First-principles data

| formula | symmetry | system | method | remark | result |
|---|---|---|---|---|---|
| SrCuMnSe3(010) slab | P2_1/m, monoclinic | 5.9 Å thick film | BEEF-vdW | - | density of states within about 0.2 eV of the Fermi energy 0.232 states/eV per atom; spin polarisation of the electronic states near the Fermi level 89.10 %; maximum atom-resolved spin moment 3.794 μ_B |
| InAuZrTe3 | - | (010)-oriented film, ~8 Å thick, indexed on the ordered crystal's axes | LDA | - | density of states within about 0.2 eV of the Fermi energy 0.127 states/eV per atom |
| Au4Ag(110) slab | C2/m, monoclinic | 3.4 Å thick film | r²SCAN | doubtful | density of states within about 0.2 eV of the Fermi energy 0.366 states/eV per atom |
| Mg5Pd(101) slab | P4/mmm, tetragonal | 12.4 Å thick film | PBEsol | - | density of states within about 0.2 eV of the Fermi energy 0.392 states/eV per atom |
| LaYAgAl(110) slab | P4mm, tetragonal | 5.0 Å thick film | v2-sregTM | - | density of states within about 0.2 eV of the Fermi energy 1.260 states/eV per atom |
| MgLa2Y(110) slab | P4mm, tetragonal | 10.4 Å thick film | r²SCAN | - | density of states within about 0.2 eV of the Fermi energy 1.331 states/eV per atom |
| TiRh | - | (001)-oriented film, thickness ~8 Å, Ir replacing the outermost Rh atoms | HSE06 | - | density of states within about 0.2 eV of the Fermi energy 0.473 states/eV per atom |
| Fe5CoNi4(110) slab | P4/mmm, tetragonal | 3.5 Å thick film | r²SCAN+rVV10 | - | density of states within about 0.2 eV of the Fermi energy 0.876 states/eV per atom; spin polarisation of the electronic states near the Fermi level -72.45 %; maximum atom-resolved spin moment 3.229 μ_B |
| Ta4Mo3 | C2/m | (100) surface, 10.1 Å film | r²SCAN | - | density of states within about 0.2 eV of the Fermi energy 0.774 states/eV per atom |
| Y5Cu4Ga(110) slab | P4/mmm, tetragonal | 7.3 Å thick film | LDA | - | density of states within about 0.2 eV of the Fermi energy 0.895 states/eV per atom |
| IrCo2Al | P4/mmm, tetragonal | - | MS-PBEl | - | density of states within about 0.2 eV of the Fermi energy 1.019 states/eV per atom; mean carrier speed at the Fermi energy 2.868 10⁵ m/s |
| La6AlSb2 | P-62m, hexagonal | - | r²SCAN | - | density of states within about 0.2 eV of the Fermi energy 1.217 states/eV per atom |
| YNi2Cu(11-20) slab | R-3m, rhombohedral | 6.1 Å thick film | SOGGA | - | density of states within about 0.2 eV of the Fermi energy 0.819 states/eV per atom |
| Sc2AsSe(11-20) slab | R-3m, rhombohedral | 7.6 Å thick film | PBEsol | - | density of states within about 0.2 eV of the Fermi energy 0.604 states/eV per atom |
| Ga2S2Te | R-3m, rhombohedral | 2D slab, layer number N = 1 | r²SCAN+D4 | - | density of states within about 0.2 eV of the Fermi energy 0.217 states/eV per atom |
| Ca3RhIn3Ge2 | P-62m | (10-10) surface, 12.7 Å film | r²SCAN+D3(BJ) | - | density of states within about 0.2 eV of the Fermi energy 0.625 states/eV per atom |
| Sc2Cr2CSi2(010) slab | C2/m, monoclinic | 8.6 Å thick film | LDA | - | density of states within about 0.2 eV of the Fermi energy 0.688 states/eV per atom |
| Zr2TiNbN4(11-20) slab | P-6m2, hexagonal | 7.6 Å thick film | r²SCAN+rVV10 | - | density of states within about 0.2 eV of the Fermi energy 0.460 states/eV per atom |
| BaLa2Co(11-20) slab | R-3m, rhombohedral | 4.0 Å thick film | vdW-DF2 | - | density of states within about 0.2 eV of the Fermi energy 1.375 states/eV per atom |
| Mn3Pd7(100) slab | C2/m, monoclinic | 20.3 Å thick film | PBEsol | not the ground state | density of states within about 0.2 eV of the Fermi energy 0.805 states/eV per atom; spin polarisation of the electronic states near the Fermi level 2.23 %; maximum atom-resolved spin moment 4.133 μ_B |
| Pt3Ag2 | R-3m, rhombohedral | - | TM | - | density of states within about 0.2 eV of the Fermi energy 0.822 states/eV per atom |
| Fe2Pd8Al | C2/m | (100) surface, 6.6 Å film | PBEsol | - | density of states within about 0.2 eV of the Fermi energy 0.733 states/eV per atom; spin polarisation of the electronic states near the Fermi level -38.49 %; maximum atom-resolved spin moment 3.347 μ_B |
| InAlBSb3(010) slab | Cm, monoclinic | 6.2 Å thick film | PBEsol | - | density of states within about 0.2 eV of the Fermi energy 0.220 states/eV per atom |
| Y4CS3 | I4/mmm | - | vdW-DF3-opt2 | - | density of states within about 0.2 eV of the Fermi energy 0.311 states/eV per atom |
| ZrPd4Zn5(110) slab | P4/mmm, tetragonal | 4.3 Å thick film | PBEsol | doubtful | density of states within about 0.2 eV of the Fermi energy 0.628 states/eV per atom |
| epsilon1-Cu3Ge | Pmmn | (001) surface, 9.0 Å film | r²SCAN+SOC | - | density of states within about 0.2 eV of the Fermi energy 0.308 states/eV per atom |
| Ti4IrRh(101) slab | P4/mmm, tetragonal | 11.6 Å thick film | r²SCAN | - | density of states within about 0.2 eV of the Fermi energy 0.752 states/eV per atom |
| CaPtAs(11-20) slab | P-6m2, hexagonal | 6.3 Å thick film | MVS | - | density of states within about 0.2 eV of the Fermi energy 0.732 states/eV per atom |
| V3Cr5(110) slab | P4/mmm, tetragonal | 4.0 Å thick film | r²SCAN+rVV10 | - | density of states within about 0.2 eV of the Fermi energy 1.726 states/eV per atom |
| Zr4Mn(100) slab | I4/m, tetragonal | 11.7 Å thick film | r²SCAN | - | density of states within about 0.2 eV of the Fermi energy 0.900 states/eV per atom |
| Ca2YAu2AgIn3 | Amm2, orthorhombic | - | HSE06 | doubtful | density of states within about 0.2 eV of the Fermi energy 0.448 states/eV per atom |
| Co2ZnAl3(101) slab | P4/mmm, tetragonal | 5.5 Å thick film | PBEsol+SOC | - | density of states within about 0.2 eV of the Fermi energy 0.701 states/eV per atom; maximum atom-resolved spin moment 0.607 μ_B; largest single-atom μ_orb (magnitude) 0.055 μ_B |